(101) face of α-cristobalite SiO2 carrying 4.9 NH2 per nm², etch step (*O)3Si(NH2) + HF(g) → (*O)3SiF + NH3(g) (HF replacing NH2, with a neighbouring group of the surface as the proton's relay), 1.63 nm² cell by transition-state theory on r2SCAN+rVV10 (remark: this method missed its lab check on barriers; the surface is metastable, as it has a lower form) → base-10 logarithm of the reaction rate in s⁻¹ per unoccupied site, starting from the gaseous reactant at 1 Torr and 250 °C -3.1, base-10 logarithm of the reaction rate in s⁻¹ per unoccupied site, starting from the gaseous reactant at 1 Torr and 600 °C -1.4, log10 of the forward rate constant (s⁻¹) at 25 °C, starting from the adsorbed reactant -7.1, log10 of the forward rate constant (s⁻¹) at 250 °C, starting from the adsorbed reactant 0.9, log10 of the forward rate constant (s⁻¹) at 600 °C, starting from the adsorbed reactant 5.1